{"formula": "monoclinic Sc2In2P3F3", "sg": "C2", "case": "-3% uniaxial deformation along [010]", "xc": "r²SCAN", "electron effective mass m* [m_0]": 0.28}
{"formula": "triclinic TeSe3O", "sg": "P1", "case": "+1.5% biaxial strain parallel to (001)", "xc": "PBEsol", "remark": "doubtful", "electron effective mass m* [m_0]": 0.82}
{"formula": "rhombohedral Cs2Rb2HgSb2", "sg": "R-3m", "case": "+2% biaxial strain parallel to (0001), zero out-of-plane strain", "xc": "PBEsol", "electron effective mass m* [m_0]": 0.26}
{"formula": "orthorhombic copper(I) dicyanamide", "sg": "Pnma", "case": "-2% biaxial strain parallel to (001)", "xc": "PBEsol", "electron effective mass m* [m_0]": 0.71}
{"formula": "zinc-blende beryllium sulfide", "sg": "F-43m", "case": "-0.75% biaxial strain parallel to (111)", "xc": "mBJ", "electron effective mass m* [m_0]": 0.40}
{"formula": "rhombohedral BaCaBiBr", "sg": "R-3m", "xc": "PBEsol", "electron effective mass m* [m_0]": 0.64}
{"formula": "rhombohedral Ag3TaSSe3", "sg": "R3m", "case": "+2% biaxial strain parallel to (11-20), zero out-of-plane strain", "xc": "HSE06", "electron effective mass m* [m_0]": 0.50}
{"formula": "triclinic C18H4F4N4Te4", "sg": "P-1", "xc": "r²SCAN+D3(BJ)", "remark": "doubtful", "electron effective mass m* [m_0]": 1.82}
{"formula": "cubic ordered Sr0.25Ca0.75Po", "sg": "Pm-3m", "case": "+1.5% biaxial strain parallel to (110)", "xc": "PBEsol", "electron effective mass m* [m_0]": 0.34}
{"formula": "C22H14N2O2S", "sg": "C2/c", "xc": "SCC-DFTB+LJ (tight binding)", "remark": "doubtful", "electron effective mass m* [m_0]": 8.21}
{"formula": "monoclinic LaYTa2O8", "sg": "C2", "case": "+2% biaxial strain parallel to (001), zero out-of-plane strain", "xc": "r²SCAN", "remark": "doubtful", "electron effective mass m* [m_0]": 1.53}
{"formula": "rhombohedral ordered Rb0.75K0.25InPH", "sg": "R3m", "xc": "r²SCAN", "electron effective mass m* [m_0]": 0.16}
{"formula": "C10H6Te2", "sg": "P-1", "case": "-1.2% biaxial strain in the (001) plane", "xc": "r²SCAN+D3(BJ)", "electron effective mass m* [m_0]": 1.62}
{"formula": "MgHg7O8", "sg": "Cm", "xc": "PBEsol", "electron effective mass m* [m_0]": 0.59}
{"formula": "rhombohedral ordered Sc0.4In0.2Ga0.4N", "sg": "R3m", "xc": "revTPSS", "electron effective mass m* [m_0]": 0.34}
{"formula": "rhombohedral Cd2InTaO6", "sg": "R3", "xc": "HSE06", "electron effective mass m* [m_0]": 0.32}
{"formula": "GaSbO4", "sg": "Pnc2", "xc": "mBEEF", "remark": "doubtful", "electron effective mass m* [m_0]": 0.23}
{"formula": "trigonal HfSn3S8", "sg": "P3m1", "case": "at the lattice parameters of TiSn3S8", "xc": "rev-vdW-DF2", "electron effective mass m* [m_0]": 0.45}
{"formula": "monoclinic cadmium metasilicate", "sg": "P2_1/c", "case": "-2% uniaxial deformation along [010]", "xc": "PBEsol+D3", "electron effective mass m* [m_0]": 0.37}
{"formula": "monoclinic Cu2ZnSiSe2Te2", "sg": "C2", "xc": "r²SCAN", "electron effective mass m* [m_0]": 0.11}
{"formula": "monoclinic C14H8S6", "sg": "P2_1/c", "case": "pressurized to 2 GPa", "xc": "r²SCAN+D3(BJ)", "electron effective mass m* [m_0]": 1.84}
{"formula": "hexagonal RbSc2TlSe4", "sg": "P-6m2", "xc": "HSE06", "electron effective mass m* [m_0]": 0.77}
{"formula": "tetragonal Tl2GeClBr5", "sg": "I4mm", "xc": "r²SCAN", "electron effective mass m* [m_0]": 0.32}
{"formula": "trigonal LaLiCdAs2", "sg": "P3m1", "case": "+0.75% biaxial strain parallel to (0001)", "xc": "PBEsol", "electron effective mass m* [m_0]": 0.48}